{"formula": "Hf2MnSi2", "sg": "P4/mbm", "xc": "DFT (r2SCAN)", "largest atomic moment [μB]": 3.17, "magnetisation [T]": 0.37, "size of the spin polarisation at Fermi level [%]": 27, "lead of parallel spins over the best other order [meV per magnetic atom]": 62}
{"formula": "Y2Co7", "sg": "R-3m", "xc": "DFT (r2SCAN)", "largest atomic moment [μB]": 1.88, "magnetisation [T]": 0.92, "size of the spin polarisation at Fermi level [%]": 65, "lead of parallel spins over the best other order [meV per magnetic atom]": 29, "lab value": "Y2Co7 (phase not stated): saturation moment per atom = 0.822 μB"}
{"formula": "Sr2CuIrO6", "sg": "I4/m", "xc": "r2SCAN+U", "largest atomic moment [μB]": 1.11, "magnetisation [T]": 0.00, "lead of parallel spins over the best other order [meV per magnetic atom]": -29}
{"formula": "MnFe14Ga", "sg": "Pm-3m", "xc": "DFT (r2SCAN)", "largest atomic moment [μB]": 3.36, "magnetisation [T]": 2.43, "size of the spin polarisation at Fermi level [%]": 36, "lead of parallel spins over the best other order [meV per magnetic atom]": 18}